Computed values

WFeCo₆ (No. 123) by r2SCAN meta-GGA (remark: not the ground state) -> calculated Eg 0.0 eV
InBPSb (No. 156), -3.6% uniaxial deformation along [11̄00] by MN15-L -> calculated Eg 0.0 eV